DFT results

When B2 MnZn is calculated with r2SCAN, the μ₀M (noncollinearity allowed) is 0.95 T and the stabilisation of the most favourable collinear or non-collinear magnetic structure with respect to FM is 92 meV per magnetic atom.